With HSE06+D3, we obtain for a sheet of GaTeSiAs [P3m1] (1 layer) (remark: doubtful) an ionization potential of 5.85 eV.